Calculated properties

According to r2SCAN meta-GGA, Y2O2Te (I4/mmm) (biaxially strained by -1.6% in the (110) plane) (remark: without LO-TO splitting) has an ω_max(Γ) of 541 1/cm. According to r2SCAN meta-GGA, Ba3S2Se (P-3m1) has an average volume per atom of 34.3 Å^3/atom.